Calculated properties

[scalar-relativistic LDA] single gas-phase pair of neutral Ar and Kr atoms, different orbitals for different spins, lowest state found (remark: unlike r2SCAN's): number of unpaired electrons (nα − nβ) at r = 1.1 Å = 0.00
[PBEsol] Cu_5 cluster on the clean Ti-terminated TiN(111) surface, not reacted with the substrate (remark: the same calculation in r2SCAN+rVV10 missed its lab check; a larger cell may hold a lower, longer shape; the slab's magnetism may be an artefact): energy of the heaped or upright form less the flat-lying form = 1.26 eV